Compound  Symmetry  Functional  Cell parameter a [Å]  Lattice parameter c [Å]  Mass density [g cm⁻³]  Mean distance to the closest neighbouring atom [Å]  Minimum interatomic distance [Å]
CdSn₃Se₄  R3̄m, No. 166  r²SCAN  4.212  40.96  6.209  2.954  2.883